- tetragonal InAlP2 in P-4m2, no. 115, Bi-for-Al substitution: DD-RSH-CAM distance between Bi and its nearest neighbor P in the +2 charge state 2.58 angstrom, displacement of Bi from the lattice site in charge state +2 0.01 angstrom, distance between Bi and its nearest neighbor P in the -1 charge state 2.72 angstrom, displacement of Bi from the lattice site in charge state -1 0.03 angstrom